DFT results

| Formula | Symmetry | Case | Theory | Remark | Result |
|---|---|---|---|---|---|
| thulium trihydride | P6₃/mmc | - | DFT-r2SCAN | - | DOS within ~0.2 eV of EF 0.552 states/eV per atom; near-EF spin polarization -93.94 %; maximum site-projected spin moment 1.819 μ_B |
| WCo₅Pt₆ | Cmmm | (010)-oriented surface, d_slab = 17.0 Å | DFT-HSE06 | doubtful: it includes the strain energy of another functional's geometry | surface energy σ 2.03 J/m^2 |
| Nb3Ir4Zn | P4/mmm | (110) surface, 10.1 Å film | DFT-HSE06 | - | DOS within ~0.2 eV of EF 0.683 states/eV per atom |
| VSn₃SSe₇ | Cm | atomically thin sheet, 2-layer stack | DFT (LDA) | - | DOS within ~0.2 eV of EF 0.293 states/eV per atom; maximum site-projected spin moment 0.000 μ_B |
| La5Ag4 | C2/m | - | DFT-PBEsol | - | atomic volume 28.4 Å^3/atom |
| bcc tantalum | - | Na at a substitutional site, 1 out of 32 | BEEF-vdW | - | DOS within ~0.4 eV of EF 1.320 states/eV per atom |
| NaZnSO₄F | C2/c | neutral vacancy on the O sublattice (site 2 of 2), 32-atom supercell, elemental reference states | DFT-HSE06 | doubtful: it includes the strain energy of another functional's geometry | defect formation energy 2.89 eV |
| ordered NiS₀.₅Se₁.₅ | C2/m | - | rev-vdW-DF2 | - | atomic volume 17.2 Å^3/atom |
| Cd8S5SeTe2 | Pmm2 | - | SevenNet-0 (machine-learned potential) | - | bulk modulus 44 GPa |
| VH₄O₂ICl | Cm | - | DFT-r2SCAN | not the ground state | atomic volume 15.3 Å^3/atom |
| ordered Ta₀.₅Nb₁.₅Co₃Cu | Cm | neutral O interstitial defect, 36-atom supercell, elemental reference states | DFT-HSE06 | doubtful: it includes the strain energy of another functional's geometry | defect formation energy -3.29 eV |
| ordered Sn₀.₂Si₀.₈ | C2/m | - | DFT-r2SCAN | - | unit-cell parameter a 13.27 Å; lattice constant b 3.993 Å; lattice parameter c 9.794 Å |
| Sc₃HfSn₂C₂ | P3m1 | - | PET-MAD-S 1.6 (machine-learned potential) | - | modulus of rigidity (Hill average) 68.25 GPa; E_VRH 164.8 GPa; elastic tensor component C11 181.0 GPa; elastic tensor component C12 48.89 GPa; elastic tensor component C13 44.57 GPa; elastic tensor component C33 206.9 GPa |
| Sn₄S₅ | I4/m | neutral H interstitial defect, 36-site supercell | DFT-HSE06 | - | DOS within ~0.4 eV of EF 0.305 states/eV per atom |
| ordered In₀.₂₅Al₀.₇₅P₀.₅As₀.₅ | Amm2 | neutral vacancy on the As sublattice (next to 4 Al), 32-atom supercell, elemental reference states | DFT (LDA) | doubtful: it includes the strain energy of another functional's geometry | defect formation energy 4.38 eV |
| VSn₂TaTe₅Se₃ | Pm | - | r2SCAN+D3(BJ) | - | atomic volume 28.0 Å^3/atom |